First-principles data

| crystal | system | method | remark | result |
|---|---|---|---|---|
| H-Ge(111) surface with each top Ge atom singly terminated | etch step (*Ge)SiH2F + HCl(g) → *GeH + SiH2ClF(g) (HCl breaking the last Si-Ge back bond), 1.25 nm² surface cell | transition-state theory on HSE06-D3(BJ)//r²SCAN+rVV10 | r2SCAN+rVV10 missed its lab check on barriers | log₁₀ of the barrier-crossing rate (s⁻¹ per free site) from the gas phase at 25 °C and 1 Torr -14.4; log₁₀ of the barrier-crossing rate (s⁻¹ per free site) from the gas phase at 250 °C and 1 Torr -7.3; log₁₀ of the barrier-crossing rate (s⁻¹ per free site) from the gas phase at 600 °C and 1 Torr -3.3; log₁₀[k(25 °C)/s⁻¹] for reaction from the adsorbed complex -9.0; log₁₀[k(250 °C)/s⁻¹] for reaction from the adsorbed complex -0.3 |
| SiO₂(101) surface (α-cristobalite) bearing 4.9 OH/nm² as single silanols | reaction O-H* + VCl4 → O-VCl3* + HCl (first ligand exchange), 1.63 nm² surface cell | transition-state theory on r²SCAN+rVV10 | this method missed its lab check on barriers | log10 r (r in s⁻¹ per free site), from the gas phase at 1 Torr and 100 °C 0.6; log10 r (r in s⁻¹ per free site), from the gas phase at 1 Torr and 200 °C 0.4; log10 r (r in s⁻¹ per free site), from the gas phase at 1 Torr and 300 °C 0.4; log10 r (r in s⁻¹ per free site), from the gas phase at 1 Torr and 400 °C 0.3; lg(k/s⁻¹), adsorbed state → TS, at 100 °C 5.3; lg(k/s⁻¹), adsorbed state → TS, at 200 °C 6.8 |
| β-Si₃N₄(0001) functionalized with 6.0 NH₂ and 6.0 NH per square nanometer | reaction N-H* + AlHMe2 → N-AlMe2* + H2 (first ligand exchange), 1.50 nm² supercell | transition-state theory on HSE06-D3(BJ)//r²SCAN+rVV10 | r2SCAN+rVV10 missed its lab check on barriers | log10 of the barrier-crossing rate in s⁻¹ per vacant site from the gas phase at 400 °C and 1 Torr 3.3; log10(kf/s⁻¹) at 100 °C starting from the adsorbed pre-reaction complex -2.0; log10(kf/s⁻¹) at 200 °C starting from the adsorbed pre-reaction complex 1.1; log10(kf/s⁻¹) at 300 °C starting from the adsorbed pre-reaction complex 3.2; log10(kf/s⁻¹) at 400 °C starting from the adsorbed pre-reaction complex 4.6 |
| hydroxylated α-Al₂O₃ substrate, (0001) face, bridging OH site density 15.3 nm⁻² | reaction O-WCl4* + H2O → O-WCl3(OH)* + HCl (co-reactant's ligand exchange; following O-H* + WCl5 → O-WCl4* + HCl; the grafted W is bonded to one O of the surface), 1.37 nm² surface cell | transition-state theory on rev-vdW-DF2//r²SCAN+rVV10 | r2SCAN+rVV10 missed its lab check on barriers | log10 r (r in s⁻¹ per free site), from the gas phase at 1 Torr and 100 °C -1.0; log10 r (r in s⁻¹ per free site), from the gas phase at 1 Torr and 200 °C -0.4; log10 r (r in s⁻¹ per free site), from the gas phase at 1 Torr and 300 °C 0.0; log10 r (r in s⁻¹ per free site), from the gas phase at 1 Torr and 400 °C 0.3; lg(k/s⁻¹), adsorbed state → TS, at 100 °C 2.5; lg(k/s⁻¹), adsorbed state → TS, at 200 °C 4.5 |
| Si(100)-(2×1):Cl with one Cl per dimer atom | etch step (*O)2(*SiCl)SiCl + Cl2(g) → (*O)2SiCl2 + *SiCl2 (Cl2 breaking the Si-Si dimer bond; O inserted in two of its back bonds), 1.18 nm² surface cell | transition-state theory on rev-vdW-DF2//r²SCAN+rVV10 | r2SCAN+rVV10 missed its lab check on barriers; a lower path may exist | log₁₀ of the barrier-crossing rate (s⁻¹ per free site) from the gas phase at 25 °C and 1 Torr -6.1; log₁₀ of the barrier-crossing rate (s⁻¹ per free site) from the gas phase at 250 °C and 1 Torr -2.5; log₁₀ of the barrier-crossing rate (s⁻¹ per free site) from the gas phase at 600 °C and 1 Torr -0.4; log₁₀[k(25 °C)/s⁻¹] for reaction from the adsorbed complex 1.1; log₁₀[k(250 °C)/s⁻¹] for reaction from the adsorbed complex 5.5 |
| H-terminated Ge(001)-(2×1) except at the reaction site | reaction SbH3(g) → SbH2* + H* (dissociative adsorption; SbH2 goes to the Sn atom and H to the Ge atom) at the two atoms of one dimer (bare Ge and bare Sn), 2.56 nm² surface cell | transition-state theory on RPBE//r²SCAN+rVV10 | r2SCAN+rVV10 missed its lab check on barriers; one fragment hasn't reached its own site | log10 r (r in s⁻¹ per free site), from the gas phase at 1 Torr and 300 °C -0.1; log10 r (r in s⁻¹ per free site), from the gas phase at 1 Torr and 400 °C 0.3; log10 r (r in s⁻¹ per free site), from the gas phase at 1 Torr and 500 °C 0.6; lg(k/s⁻¹), adsorbed state → TS, at 300 °C 9.0 |
| Si0.5Ge0.5(100)-(2×1), with one H on each dimer atom | etch step (*Ge)2(*SiH)Ge• + C2F6(g) → (*Ge)2(*SiH)GeF + CF3(CF2)(g) (the dangling bond taking F from C2F6), 1.22 nm² cell | transition-state theory on RPBE//r²SCAN+rVV10 | r2SCAN+rVV10 missed its lab check on barriers; one random arrangement of the alloy; semilocal DFT tends to lower or remove radicals' barriers | log₁₀ of the barrier-crossing rate (s⁻¹ per free site) from the gas phase at 25 °C and 1 Torr -18.8; log₁₀ of the barrier-crossing rate (s⁻¹ per free site) from the gas phase at 250 °C and 1 Torr -9.6; log₁₀ of the barrier-crossing rate (s⁻¹ per free site) from the gas phase at 600 °C and 1 Torr -4.5 |
| amorphous HfO₂ with 6.7 F/nm² | ligand transfer F* + Ga(CH3)3 → CH3* + GaF(CH3)2, which hands CH3 to a top Hf atom (originally bonded to 5 F and 1 O), 1.19 nm² surface cell | transition-state theory on r²SCAN+rVV10 | this method missed its lab check on barriers; a higher saddle may lie on the way; a lower path may exist; one patch of a glass that a learned potential made; the barrier may be largely the molecule's release from another site; the products lie above the transition state; the saddle may be that of another motion; the surface is metastable, as it has a lower form | log10 r (r in s⁻¹ per free site) from the gas phase at 1 Torr, 150 °C -7.5; log10 r (r in s⁻¹ per free site) from the gas phase at 1 Torr, 250 °C -6.0; log10 r (r in s⁻¹ per free site) from the gas phase at 1 Torr, 350 °C -4.9; log10 of the rate coefficient in s⁻¹ for crossing the activation barrier from the adsorbed state, 150 °C -5.0; log10 of the rate coefficient in s⁻¹ for crossing the activation barrier from the adsorbed state, 250 °C -1.4; log10 of the rate coefficient in s⁻¹ for crossing the activation barrier from the adsorbed state, 350 °C 1.1 |
| otherwise H-covered diamond(001)-2×1 | reaction H2O(g) → OH* + H* (dissociative adsorption) at the two atoms of one dimer (bare C and bare C), 1.01 nm² cell | transition-state theory on rev-vdW-DF2//r²SCAN+rVV10 | r2SCAN+rVV10 missed its lab check on barriers | log10 r (r in s⁻¹ per free site), from the gas phase at 1 Torr and 700 °C -0.8; log10 r (r in s⁻¹ per free site), from the gas phase at 1 Torr and 900 °C -0.2; log10 r (r in s⁻¹ per free site), from the gas phase at 1 Torr and 1100 °C 0.2; lg(k/s⁻¹), adsorbed state → TS, at 700 °C 6.4 |
| AlN(0001̄) under H coverage | reaction GaCl(g) + H* → GaHCl* (insertion in a surface bond) at a surface N atom, one top atom in four left bare, the rest capped with H, 1.00 nm² cell | transition-state theory on HSE06-D3(BJ)//r²SCAN+rVV10 | not checked against measurements | log10 of the barrier-crossing rate in s⁻¹ per vacant site from the gas phase at 1100 °C and 1 Torr 1.9; log10 of the barrier-crossing rate in s⁻¹ per vacant site from the gas phase at 1350 °C and 1 Torr 2.1; log10 of the barrier-crossing rate in s⁻¹ per vacant site from the gas phase at 1600 °C and 1 Torr 2.3; log10(kf/s⁻¹) at 1100 °C starting from the adsorbed pre-reaction complex 6.5; log10(kf/s⁻¹) at 1350 °C starting from the adsorbed pre-reaction complex 7.5; log10(kf/s⁻¹) at 1600 °C starting from the adsorbed pre-reaction complex 8.2 |
| amorphous form of AlF₃ | ligand transfer F* + B(CH3)3 → CH3* + BF(CH3)2, which hands CH3 to a top Al atom (originally bonded to 5 F), 1.39 nm² surface cell | transition-state theory on RPBE//r²SCAN+rVV10 | r2SCAN+rVV10 missed its lab check on barriers; a higher saddle may lie on the way; one site of one small amorphous model | log10 r (r in s⁻¹ per free site) from the gas phase at 1 Torr, 150 °C -13.6; log10 r (r in s⁻¹ per free site) from the gas phase at 1 Torr, 250 °C -11.0; log10 r (r in s⁻¹ per free site) from the gas phase at 1 Torr, 350 °C -9.2 |
| bare wurtzite ZnO(10-10) | etch step CF3I(g) → CF3 (on 1 O) + I (on 2 Zn) (CF3I breaking its C-I bond), 1.34 nm² cell | transition-state theory on HSE06-D3(BJ)//r²SCAN+rVV10 | not checked against measurements | log₁₀ of the barrier-crossing rate (s⁻¹ per free site) from the gas phase at 250 °C and 1 Torr -8.7; log₁₀ of the barrier-crossing rate (s⁻¹ per free site) from the gas phase at 600 °C and 1 Torr -4.5; log₁₀[k(25 °C)/s⁻¹] for reaction from the adsorbed complex -20.0; log₁₀[k(250 °C)/s⁻¹] for reaction from the adsorbed complex -6.0; log₁₀[k(600 °C)/s⁻¹] for reaction from the adsorbed complex 1.4 |
| amorphous form of HfF₄ | ligand transfer F* + Zn(CH3)2 → CH3* + ZnF(CH3), which hands CH3 to a top Hf atom (originally bonded to 6 F), 1.39 nm² surface cell | transition-state theory on rev-vdW-DF2//r²SCAN+rVV10 | r2SCAN+rVV10 missed its lab check on barriers; one site of one small amorphous model; the products lie above the transition state | log10 r (r in s⁻¹ per free site) from the gas phase at 1 Torr, 150 °C 2.6; log10 r (r in s⁻¹ per free site) from the gas phase at 1 Torr, 250 °C 2.2; log10 r (r in s⁻¹ per free site) from the gas phase at 1 Torr, 350 °C 2.0; log10 of the rate constant of crossing the barrier in s⁻¹ from the start of the path, 150 °C 11.3; log10 of the rate constant of crossing the barrier in s⁻¹ from the start of the path, 250 °C 11.5; log10 of the rate constant of crossing the barrier in s⁻¹ from the start of the path, 350 °C 11.7 |
| unpassivated InAs(110) surface | reaction WF6 → WF5* + F* (dissociative adsorption), 1.57 nm² surface cell | transition-state theory on r²SCAN+rVV10 | this method missed its lab check on barriers | log10 r (r in s⁻¹ per free site), from the gas phase at 1 Torr and 100 °C -3.2; log10 r (r in s⁻¹ per free site), from the gas phase at 1 Torr and 200 °C -2.3; log10 r (r in s⁻¹ per free site), from the gas phase at 1 Torr and 300 °C -1.6; log10 r (r in s⁻¹ per free site), from the gas phase at 1 Torr and 400 °C -1.1; lg(k/s⁻¹), adsorbed state → TS, at 100 °C 0.3; lg(k/s⁻¹), adsorbed state → TS, at 200 °C 2.9 |
| H-covered, 2×2-reconstructed GaP(001) surface | reaction Ga(CH3)3(g) + H* → Ga(CH3)2* + CH4(g) (exchange with a surface group; the molecule's C atom bonds to the surface group's H atom, and the rest of the molecule stays on the surface) at a surface P atom, one H adsorbed on each dimer, 1.18 nm² slab cell | transition-state theory on rev-vdW-DF2//r²SCAN+rVV10 | not checked against measurements | log10 r (r in s⁻¹ per free site), from the gas phase at 1 Torr and 400 °C -1.2; log10 r (r in s⁻¹ per free site), from the gas phase at 1 Torr and 550 °C -1.0; log10 r (r in s⁻¹ per free site), from the gas phase at 1 Torr and 700 °C -0.8; lg(k/s⁻¹), adsorbed state → TS, at 400 °C 6.2; lg(k/s⁻¹), adsorbed state → TS, at 550 °C 7.3; lg(k/s⁻¹), adsorbed state → TS, at 700 °C 8.1 |
| bare anatase TiO₂(001) | etch step CF3I(g) → CF3 (on 1 O and 1 Ti) + I (on 1 Ti), with the surface's Ti-O parted (CF3I breaking its C-I bond), 1.28 nm² surface cell | transition-state theory on r²SCAN+rVV10 | not checked against measurements; the surface is metastable, as it has a lower form | log10 r (r in s⁻¹ per free site) from the gas phase at 1 Torr, 250 °C -7.9; log10 r (r in s⁻¹ per free site) from the gas phase at 1 Torr, 600 °C -4.0; log10 of the rate coefficient in s⁻¹ for crossing the activation barrier from the adsorbed state, 25 °C -17.2; log10 of the rate coefficient in s⁻¹ for crossing the activation barrier from the adsorbed state, 250 °C -4.4; log10 of the rate coefficient in s⁻¹ for crossing the activation barrier from the adsorbed state, 600 °C 2.5 |